First-principles data

crystal; symmetry; functional; VB1–VB2 splitting [eV]
Nb8BaO14; Pbam, #55; r2SCAN; 0.00
Ca3SiO; Pm-3m; r2SCAN; 0.00
Ta2GaF11; Ibam, #72; r2SCAN; 0.03
UCs2As2O9; Pmmn, #59; r2SCAN; 0.00
C16H24O6; P-1, #2; r2SCAN+rVV10; 0.29
Ga2Rb2Se3; C2/m, #12; r2SCAN+rVV10; 0.84
YMgScS4; Imma; r2SCAN; 0.00
VMgCuO4; Cmcm, #63; r2SCAN; 0.00